DFT results

Q: What does MACE-MPA-0 (machine-learned potential) give for GaPtNiRu in F-43m, cubic?
A: The frequency of the lowest Γ-point optical mode (negative values denote imaginary frequencies) is 136.6 cm-1.

Task: estimate the PET-MAD-S 1.6 (machine-learned potential) result for Bi6In3SbAs2 in C2/m, monoclinic.
Answer: frequency of the lowest Γ-point optical mode (negative values denote imaginary frequencies) -35.33 cm-1

Task: estimate the PBEsol result for ULi6O6 in R-3m, rhombohedral (ε = +3% along [1-100], all other strain components zero).
Answer: frequency of the lowest Γ-point optical mode (negative values denote imaginary frequencies) 55.16 cm-1, average electronic part of the relative permittivity 3.194 and directionally averaged long-wavelength refractive index 1.787

Task: estimate the EAM (force field) result for CuNi4Pt5 in P4/mmm, tetragonal.
Answer: frequency of the lowest Γ-point optical mode (negative values denote imaginary frequencies) 40.93 cm-1

Q: What does PET-OMat-S+D3(BJ) (machine-learned potential) give for Lu2In2SeS5 in Cm?
A: The frequency of the lowest Γ-point optical mode (negative values denote imaginary frequencies) is 29.62 cm-1.

Q: What does PET-OMat-S (machine-learned potential) give for Fe6CdSi in R-3m?
A: The frequency of the lowest Γ-point optical mode (negative values denote imaginary frequencies) is 106.0 cm-1.

Task: estimate the PET-MAD-S 1.6 (machine-learned potential) result for ZnCd2Mg3Se6 in P-4m2, tetragonal.
Answer: frequency of the lowest Γ-point optical mode (negative values denote imaginary frequencies) 36.50 cm-1

Q: What does SevenNet-0 (machine-learned potential) give for TiPtNi2Al4 in R3m?
A: The frequency of the lowest Γ-point optical mode (negative values denote imaginary frequencies) is 39.57 cm-1.

Task: estimate the MACE-MPA-0 (machine-learned potential) result for Cu4Ti3Co in P4mm, tetragonal.
Answer: frequency of the lowest Γ-point optical mode (negative values denote imaginary frequencies) 94.25 cm-1

Task: estimate the PET-OMat-S (machine-learned potential) result for GaCuPd2 in P4/mmm, tetragonal (under biaxial strain of +1.6% in the (001) plane, other dimensions fixed).
Answer: frequency of the lowest Γ-point optical mode (negative values denote imaginary frequencies) 96.40 cm-1

Q: What does PET-OMAD-S (machine-learned potential) give for Sn3C4Si3 in Imm2?
A: The frequency of the lowest Γ-point optical mode (negative values denote imaginary frequencies) is -25.31 cm-1.

Task: estimate the PBEsol result for AlPdLa in P-6m2, hexagonal.
Answer: frequency of the lowest Γ-point optical mode (negative values denote imaginary frequencies) 97.11 cm-1